Task: estimate the PET-OMAD-S (machine-learned potential) result for MoSiC2 (R3m).
Answer: volume per atom 11.4 Å³ per atom

Q: What does GFN1-xTB (tight binding) give for ordered Hf0.25Zr0.75Se2 (P-3m1) (+1.5% biaxial strain parallel to (0001)) (remark: doubtful: it relaxed to a cell whose proportions differ from the given one's by over 8%)?
A: The volume per atom is 25.2 Å³ per atom.

Task: estimate the PET-MAD-S 1.6+D3(BJ) (machine-learned potential) result for sodium titanium tin oxide (Na8Ti3SnO12) (C2) (2 GPa).
Answer: volume per atom 10.7 Å³ per atom

Q: What does EAM (force field) give for the Ti-Mo compound TiMo (Cmmm) (remark: doubtful: it relaxed to a cell whose proportions differ from the given one's by over 8%)?
A: The volume per atom is 16.5 Å³ per atom.